Formula; Symmetry; Case; Functional; Result
tetragonal I1 Mg1 Sc1 Se2; #119; at 6 GPa; LDA; volume 25.2 Å³ per atom
V2SSe3; -; sheet, on the lattice of W2SSe3; r2SCAN; net moment 0.33 μB per atom
monoclinic Ge1 O4 Si1; #9; (001) biaxial strain, ε = -0.8%; PBE; "lattice constant a 5.091 Å; lattice constant b 8.801 Å; lattice constant c 8.544 Å; density 2.859 g/cm³; mean distance to the nearest neighbour 1.650 Å; shortest distance from Si to its first shell of neighbours 1.623 Å"
hexagonal La4 Mg1 O1 S6; #186; -; PBE; "density 4.843 g/cm³; mean distance to the nearest neighbour 2.560 Å; lattice constant a 9.552 Å; lattice constant c 6.841 Å; mean distance from the Mg site to its 3 nearest neighbours 2.573 Å"
monoclinic Ge2 Mg1 N4 Sn1; #8; (001) biaxial strain, ε = +2.4%; PBEsol; volume 13.8 Å³ per atom
tetragonal As1 Bi1 O6 Sr2; #87; (001) biaxial strain, ε = -1.5%; PBE; volume 13.8 Å³ per atom
tetragonal Ba2 O6 Sn1 Ti1; #123; at 4 GPa; rigid-ion Morse (force field); volume 13.1 Å³ per atom
tetragonal Ag1 V3 Zn8; #123; -; MACE-MPA-0 (machine-learned potential); lowest optical phonon at the zone centre (negative if imaginary) 83.18 cm⁻¹
monoclinic Ni3 Pd1 Ru4 Si4; #6; -; PET-OMat-S (machine-learned potential); volume 12.6 Å³ per atom
SnGe2Si3N8; Pm; +1.2% biaxial strain in the (001) plane; GLLB-SC; theoretical smallest direct gap 4.279 eV
wurtzite indium nitride; -; +1.6% uniaxial strain parallel to [0001]; SevenNet-0 (machine-learned potential); "energy relative to the unstrained cell 1.964 meV/atom; uniaxial stress, positive in tension 2.485 GPa"
orthorhombic Mg1 Sb2 Si1; #33; -; PET-MAD-S 1.6 (machine-learned potential); energy of formation -0.10 eV per atom